Calculated properties

With HSE06 ΔSCF on r2SCAN+rVV10 geometries, we obtain for a surface Hf atom (bonded to 6 O, and to Cl of the adsorbate; 1.0 Å below the adsorbate-free surface's top heavy atom) beside reacted TaCl5 (split into Cl4Ta (on Hf and O) and Cl (on Hf)) on bare (001) surface of monoclinic HfO2 (areal coverage of 0.95 per square nanometer) (remark: its lab check passed, but had no case like this; the surface is metastable, as it has a lower form; other products may be lower; less sure for a transition metal in a compound) a Hf 4f7/2 binding energy shift relative to the substrate peak of 0.35 eV.